First-principles data

At the r²SCAN+rVV10 level, a surface Rh atom (bonded to 9 Rh, and to Cl of the adsorbate; level with the adsorbate-free surface's top heavy atom; one of 8 alike) beside reacted PCl3 (split into P (on Rh) and 3 × Cl (on Rh)) on pristine rhodium (111) substrate (surface coverage 1.01 nm⁻²) (remark: other products may be lower) shows a minimum Rh–Rh bond length of 2.61 Å, a longest Rh-Rh bond distance of 2.76 Å and a Rh–Cl bond length to the adsorbate of 2.40 Å.